Computed values

According to mBEEF, ZrNbGe2Sb2 [P4mm] (-3% (001) biaxial strain) has a V/N of 18.9 Å³/atom. At the PET-MAD-S 1.6 (machine-learned potential) level, NaLaSe2 [R-3m] shows a V/N of 28.2 Å³/atom. At the rVV10 level, InGa2AlAs4 [R3m] shows a V/N of 25.7 Å³/atom. According to PBEsol0, Rb2CdZnAs2 [P-6m2] has a V/N of 29.6 Å³/atom.